First-principles data

formula; space group; lab value; functional; result
Mn2 Se1 Te1; P-6m2, #187; -; DFT-r2SCAN; "G-modulus 26 GPa; Young's modulus (Y) 69 GPa"
Rb2SiF6; Fm-3m; formation enthalpy = -2838 kJ/mol, or -3.268 eV/atom (single crystal, 298 K); r²SCAN+rVV10; formation energy per atom -3.46 eV per atom